PW91 gives a (111) slab of LaB6 (lanthanum hexaboride) (Pm-3m) (11.9 Å film) an electron work function of 4.02 eV. In experiments on it, the work function is 2.9 eV (single crystal, (111) face, thermionic and retarding methods).
DFT-LDA predicts that a nanosheet of FePTe3 (R-3) (2 layers) (remark: doubtful) has an electron work function of 4.81 eV.
GGA-PBE predicts that the rocksalt scandium antimonide(001) surface (11.8 Å film) has an electron work function of 4.31 eV.
GGA-PBE gives the (110) surface of InGa (Pm-3m) (12.5 Å film) an electron work function of 3.87 eV.